Calculated properties

Formula & Space group & Case & Method & Remark & Result \\
\hline
ilmenite nickel titanate & - & Mo_Ti, 1 of 8 replaced & r2SCAN & not the ground state; doubtful & total spin magnetic moment of the cell 14 μB; maximum local spin moment 1.656 μB \\
Zr2Rh2Au & P4/mbm & Ti substituting for Zr, 1 in 12 & PBEsol & - & electronic density of states near the Fermi level (within about 0.4 eV) 0.693 states/eV per atom \\
LaRu2NiGa4 & R-3m & (10-10) surface, 6.0 Å film & HSE06 & doubtful: it includes the strain energy of another functional's geometry & surface energy 1.7 J m⁻² \\
MnPbTeO6 & P312 & (11-20) surface, 5.1 Å film & r2SCAN & not the ground state; doubtful: the result may have an error that comes from the set-up or the analysis & maximum local spin moment 2.382 μB \\
monoclinic Ni3Si4 & C2/m & - & LDA & doubtful: it includes the strain energy of another functional's geometry & ΔHf -0.5 eV atom⁻¹ \\
SbFeO2F2 & C2/c & Ti substituting for Sb, 1 in 6 & PBEsol & - & substitution energy -3.5 eV \\
triclinic In6NP2As3 & P1 & neutral V_In (site 2 of 6), supercell size: 24 atoms, reference: pure elements & mBEEF & doubtful: it includes the strain energy of another functional's geometry & E_form 4.1 eV \\
hexagonal Sn2SiGe & P6_3mc & - & r2SCAN & - & ΔH_mix relative to SnGe (P63/mmc) and SnSi (P63/mmc) 4.791 meV atom⁻¹ \\
orthorhombic CaTiO3 & Pnma & Mg substituting for Ca, 1 in 8 & PBEsol & - & substitution energy 1.8 eV \\
MgNi2 & Fd-3m & Ag substituting for Ni, 1 in 16 & AM05 & - & electronic density of states near the Fermi level (within about 0.4 eV) 0.893 states/eV per atom \\
cubic InPdRhY & F-43m & Ir_Rh, 1 of 8 replaced & r2SCAN & - & a 6.681 Å; average distance from the dopant site to its 8 nearest neighbors 2.890 Å; volume change per atom 0.068 % \\
SrInSn4 & Immm & (010) surface, 14.0 Å film & MS-PBEl & doubtful: it includes the strain energy of another functional's geometry & surface energy 0.6 J m⁻² \\